HfZrC2 (R-3m), (10-10) surface, 5.7 Å film
functional: PBE
workfunction: 3.93 eV

β-Ge3N4 (P63/m)
functional: PBEsol
remark: doubtful: it includes the strain energy of another functional's geometry
ΔE$_{f}$: -0.13 eV/atom
lab value: Ge3N4 (phase not stated): formation enthalpy = -15.7 kcal/mol (298 K)

ZrBeSi (P6$_{3}$/mmc), (11$\bar{2}$0) surface, slab thickness = 7.4 Å
functional: LDA
remark: doubtful: it includes the strain energy of another functional's geometry
surface energy σ: 2.81 J/m2

Bi2TiAlO6 (No. 107)
functional: MACE-MPA-0 (machine-learned potential)
remark: doubtful: it relaxed to a cell whose proportions differ from the given one's by over 8%
ΔE$_{f}$: -2.21 eV/atom

W$_{3}$MoSe$_{3}$Te$_{5}$ (Pm), arsenic replacing selenium (AsSe) (site 1 of 3), 1/6 substitution
functional: PBE+D3(BJ)
mean density of states in a window of roughly ±0.4 eV centred on E$_{F}$: 0.321 states/eV per atom

La$_{2}$Pd$_{5}$Au$_{5}$ (P$\bar{3}$m1), yttrium replacing lanthanum (YLa), 1/6 substitution
functional: PBE
ΔE$_{sub}$: 0.37 eV

GeSi$_{4}$C (P3m1), (11$\bar{2}$0) surface, slab thickness = 3.6 Å
functional: r2SCAN
calculated direct gap E$_{g}$,dir: 0.898 eV

FeNi$_{3}$ZnAl$_{3}$ (P4mm), (110) surface, slab thickness = 4.1 Å
functional: PBE
workfunction: 4.53 eV

ScAlGa$_{6}$O$_{12}$ (P1)
functional: LDA
direction-averaged hole mass m$_{h}$ (harmonic mean): 4.617 m0

TiTaC2 (R-3m)
functional: PBE
ΔE$_{f}$: -0.84 eV/atom

In$_{6}$TeS$_{2}$Se$_{3}$, atomically thin sheet
functional: PBE
remark: doubtful: the cell and its end members may not have kept one structure
ΔE$_{mix}$ vs. isostructural 2D In$_{2}$TeSe and 2D In$_{2}$SSe: -6.832 meV/atom

In2GaAlN4 (Cm)
functional: HSE06@PBE
calculated direct gap E$_{g}$,dir: 1.712 eV

Ru$_{2}$Pt (R32)
functional: PBEsol
mean density of states in a window of roughly ±0.4 eV centred on E$_{F}$: 1.133 states/eV per atom

TaWC (P3m1), (11$\bar{2}$0) surface, slab thickness = 7.7 Å
functional: PBEsol
surface energy σ: 3.82 J/m2

BiSbTe$_{3}$ (C2/m)
functional: PBEsol+D3
remark: doubtful: the gap is so narrow that the bands may be crossed or inverted
calculated direct gap E$_{g}$,dir: 0.092 eV

WTeMo2O12 (Cm)
functional: PBEsol
conduction-band effective mass: 0.70 m0

Hf2TiZrSe7Te, sheet
functional: PBE
remark: doubtful: it includes the strain energy of another functional's geometry
ΔE$_{f}$: -1.21 eV/atom

wurtzite cadmium sulfide, (11$\bar{2}$0) surface, slab thickness = 8.3 Å
functional: PBEsol+D3(BJ)
electron affinity: 4.01 eV
lab value: CdS (P63mc): electron affinity = 4.5 eV (n-type)

InGa$_{5}$PAs$_{5}$ (P3m1)
functional: r2SCAN
calculated largest spacing between adjacent energy levels near the Fermi level: 0.566 eV
calculated energy gap between occupied and unoccupied states: 0.566 eV

MgZnH$_{4}$Se$_{2}$O$_{10}$ (P$\bar{1}$)
functional: PBE
density ρ: 3.362 g/cm3
mean nearest-neighbour distance: 1.490 Å
a: 5.397 Å
unit-cell edge length b: 5.452 Å
c-axis lattice parameter: 7.762 Å
mean interatomic distance between magnesium and its 6 nearest neighbouring atoms: 2.115 Å

CaMgO4 (P21/c)
functional: LDA
remark: doubtful
conduction-band effective mass: 1.85 m0

NaLuS2 (R-3m), Bi substituting for S, 1 in 14
functional: PBEsol
M$_{tot}$ per cell: 0.999 μB
maximum site-projected spin moment: 0.303 μB

Cu3Au-type Cu$_{3}$Pt
functional: PBE
density ρ: 12.34 g/cm3
mean nearest-neighbour distance: 2.637 Å
a: 3.730 Å
mean interatomic distance between platinum and its 12 nearest neighbouring atoms: 2.637 Å
mean interatomic distance between copper and its 12 nearest neighbouring atoms: 2.637 Å
lab value: a = 3.717 Å (cubic)

hexagonal lanthanum oxide (P$\bar{3}$m1)
functional: HSE06@PBE
calculated energy band gap: 5.72 eV
lab value: band gap = 6.0 eV (indirect, approximate)

K$_{2}$Na$_{2}$AsCl (Pmn2$_{1}$)
functional: WC
average volume per atom: 29.3 Å³ per atom

Nb2TaCN2 (I4mm), (110) surface, 4.4 Å film
functional: PBEsol
surface energy σ: 1.46 J/m2

NaMo3S3 (P63/m), Cd substituting for Na, 1 in 4
functional: LDA
calculated energy gap between occupied and unoccupied states: 0.000 eV

InGaSe$_{2}$ (R3m)
functional: LDA
C$_{44}$: 9.03 GPa

Hf$_{2}$TiCN$_{2}$ (I4/mmm), (001) surface, slab thickness = 6.9 Å
functional: LDA
mean density of states in a window of roughly ±0.2 eV centred on E$_{F}$: 0.308 states/eV per atom

osmium dioxide (OsO$_{2}$) (P4$_{2}$/mnm)
functional: PBE
mean density of states in a window of roughly ±0.4 eV centred on E$_{F}$: 0.544 states/eV per atom

wurtzite aluminum arsenide, selenium replacing arsenic (SeAs), 1/18 substitution
functional: AM05
remark: doubtful: it includes the strain energy of another functional's geometry
ΔE$_{sub}$: 0.44 eV

RuCoIr$_{2}$Si$_{8}$ (Cmmm)
functional: PBEsol
average volume per atom: 14.5 Å³ per atom